- gaseous Y(NMe2)2(OH), name: bis(dimethylamido)(hydroxo)yttrium: ωB97M-V without VV10//ωB97X-D3(BJ) permanent dipole moment (PDM) 0.39 D
- bond scission in SiH3N(CH3)2* to give N(CH3)2* and SiH3* on Si-terminated TaSi2(10-12) with a pre-existing Br adlayer of 7.9 atoms per nm², surface cell area 1.53 nm²: optB88-vdW//rev-vdW-DF2 (remark: the same calculation in rev-vdW-DF2 missed its lab check on clean surfaces' barriers; the layer has a lower arrangement that the search missed; the saddle has no imaginary mode on a rigid slab; the surface itself rearranges; the layer rearranges into a higher form than its reference, and a lower one may exist; may include a further rebuilding of the surface; a lower path, on which other bonds change too, may exist) transition-state level on the energy profile, with the gas-phase reactant as zero 3.34 eV
- NH2 on the (111) surface of iridium precovered with 7.8 chlorine atoms per nm², surface cell area 1.03 nm²: rev-vdW-DF2 (remark: the layer rearranges into a higher form than its reference, and a lower one may exist; the search may have missed a lower arrangement of the layer) shortest N–Ir bond length between adsorbate and surface 2.03 Å, intra-adsorbate N–H bond length 1.03 Å
- wurtzite AlN, C–Mg complex (CN–MgAl), defect charge 0, total spin 1, approximate point group Cs: PBEsol on HSE06 geometries (remark: the ground state is unsure) total aluminum spin population 0.16 electrons, total carbon spin population 1.15 electrons, total magnesium spin population 0.06 electrons, total nitrogen spin population 0.63 electrons
- Ni(PF3)3/NiAl(100) (Al-terminated): optB88-vdW//rev-vdW-DF2 (remark: the same calculation in rev-vdW-DF2 missed its lab check; some starts fell apart, so it may be short-lived) formation energy referenced to solid Ni and gas-phase HF, PH3 and H2 -7.89 eV
- M-phase (P21/c) Hf0.5Zr0.5O2 (001) film with 6 layers of metal ions and vacuum on both sides, Hf–Zr plane-alternated film, 2×1 periodicity, bare, 2 Gd_Hf and 1 V_O per cell of area 53 Å², dopants in the surface cation layer on the lower-vacuum-level side of the undoped film: r2SCAN+rVV10 (remark: this method missed its lab check) seg. energy w.r.t. mid-slab (favorable if negative) -0.761 eV per Gd
- amorphous In-Ga-Zn oxide (In:Ga:Zn = 2:3:1), O atom (of a hydroxyl; neighbours Ga at 1.91 Å (which has 4 O), Ga at 1.98 Å (5 O), In at 2.50 Å (6 O); H at 0.983 Å; 0.98 Å from the defect) at interstitial H (charge +1; as a hydroxyl; nearest metals Ga at 2.4 Å, Ga at 2.5 Å, Ga at 2.8 Å, Ga at 2.8 Å and In at 3.2 Å): LAK with a full core hole on r2SCAN geometries (remark: such values missed their lab check; a learned potential made the glass) O K-edge NEXAFS onset shift referenced to the same atom without the defect 2.56 eV, O K-edge absorption centroid shift relative to the same atom without the defect 1.13 eV
- Mo((CH3)3CN)2(N(CH3)2)2 adsorbed on Si-terminated tetragonal MoSi2(112) precovered with 4.8 Cl per nm², surface cell area 1.65 nm²: rev-vdW-DF2 (remark: the surface itself rearranges; the layer rearranges into a higher form than its reference, and a lower one may exist) Bader charge on the adsorbate (net) -0.29 e, ΔΦ_ads -2.01 eV, highest harmonic vibrational frequency of the adsorbate 3078 cm-1